First-principles data

crystal	system	method	d(Si-Ge) of the new bond, product [Å]	d(N-Ge) of the new bond, product [Å]
bare Ge(100), with buckled dimers (p(2×2))	reaction SiH(NMe2)3 → SiH(NMe2)2* + NMe2* (dissociative adsorption), 1.28 nm² cell	r2SCAN+rVV10	2.40	1.87